Calculated properties

formula	symmetry	method	remark	highest Γ-point phonon frequency [1/cm]
Hf2AgIn	P4mm, #99	PET-OMat-S (machine-learned potential)	without LO-TO splitting	144